Calculated properties

At the LAK level, MgTiAgIn (space group P4mm) shows an E_form of 0.0 eV atom⁻¹.
At the OFR2 level, Al8Ga (space group I4/mmm) (remark: doubtful: it includes the strain energy of another functional's geometry) shows an E_form of 0.0 eV atom⁻¹.
According to optB86b-vdW, ordered Cd0.25Hg0.25Zn0.5Se (space group P3m1) has an E_form of -0.5 eV atom⁻¹.
According to BLYP, BaCa2S3 (space group Immm) has an E_form of -2.3 eV atom⁻¹.
At the HSE06 level, C2Nb4SiZn (space group P-6m2) shows an E_form of -0.6 eV atom⁻¹.
According to BEEF-vdW, Bi4Cl4OS3 (space group P3m1) has an E_form of -0.8 eV atom⁻¹.
At the r2SCAN level, Ni2PbSc (space group Fm-3m) shows an E_form of -0.3 eV atom⁻¹.
According to LDA, Au2Ga2SrY (space group P-3m1) has an E_form of -0.8 eV atom⁻¹.
At the r²SCAN+rVV10 level, Rb2CrF4 (space group I4/mmm) shows an E_form of -2.9 eV atom⁻¹.
According to LDA, CaSc2Te3 (space group P-3m1) has an E_form of -1.4 eV atom⁻¹.
According to HSE06, Bi2Cd4O (space group I4/mmm) has an E_form of -0.1 eV atom⁻¹.
According to r2SCAN, NbV2C (space group Cmcm) has an E_form of -0.5 eV atom⁻¹.
At the r²SCAN+D3(BJ) level, ordered VSe1.25S0.75 (space group Cm) shows an E_form of -0.9 eV atom⁻¹.
According to PBEsol, Al4Ga2LaPd (space group P4/mmm) has an E_form of -0.6 eV atom⁻¹.
According to SCAN, K2Na2GeO4 (space group C2/m) (remark: doubtful: it includes the strain energy of another functional's geometry) has an E_form of -1.5 eV atom⁻¹.
According to PET-OMAD-S+D3(BJ) (machine-learned potential), AsKLi2 (space group R-3m) has an E_form of -0.6 eV atom⁻¹.
At the HSE06 level, CoHfNiZr (space group Amm2) shows an E_form of -0.3 eV atom⁻¹.
At the PBEsol level, AgGeSb (space group F-43m) shows an E_form of 0.2 eV atom⁻¹.
According to r2SCAN, Ge8Pb3Si5 (space group R3m) has an E_form of 0.2 eV atom⁻¹.
According to rVV10, PtS6Se2Sn3 (space group P3m1) has an E_form of -0.4 eV atom⁻¹.
At the PET-OMat-S (machine-learned potential) level, Hg2Mg3S5 (space group R3m) shows an E_form of -0.9 eV atom⁻¹.
According to HSE06, strontium aluminosilicate (space group P-3) has an E_form of -3.1 eV atom⁻¹.
At the PBEsol level, CaCdPt2Sr (space group Imm2) shows an E_form of -0.7 eV atom⁻¹.
According to HSE06, ordered InZr0.5Ti0.5 (space group P4mm) has an E_form of -0.1 eV atom⁻¹.
At the rVV10 level, CaCdAsCl (space group R-3m) shows an E_form of -1.3 eV atom⁻¹.
At the PBEsol level, C3CrSiTa (space group P3m1) shows an E_form of 0.2 eV atom⁻¹.
At the PET-OMAD-S (machine-learned potential) level, BiLaRb2S4 (space group P2/m) shows an E_form of -1.3 eV atom⁻¹.
At the r2SCAN level, Mg2Zn3STe4 (space group R3m) shows an E_form of -0.9 eV atom⁻¹.
At the HSE06 level, Nb4TaW (space group Cmmm) shows an E_form of 0.0 eV atom⁻¹.
According to PBEsol, Cl3FRb2V (space group Immm) (remark: not the ground state) has an E_form of -1.9 eV atom⁻¹.
According to r2SCAN, AgPdRhZr (space group Pmmm) has an E_form of -0.6 eV atom⁻¹.
According to r²SCAN+rVV10, MgNb2Rh3 (space group P4/mmm) has an E_form of -0.5 eV atom⁻¹.